Task: estimate the r2SCAN result for YSiBO5 (space group P31).
Answer: first-order pressure coefficient of the electronic gap 26.0 meV/GPa, calculated ∂Eg/∂(ln V) -4.41 eV, calculated volume deformation potential of the minimum direct band gap -4.09 eV and bulk modulus B 170 GPa

Task: estimate the r2SCAN+U result for CaLaFeTiO6 (space group Pc).
Answer: first-order pressure coefficient of the electronic gap 0.3 meV/GPa, calculated ∂Eg/∂(ln V) -0.06 eV, calculated volume deformation potential of the minimum direct band gap -0.18 eV, logarithmic volume derivative of the magnetic moment 0.05 and bulk modulus B 183 GPa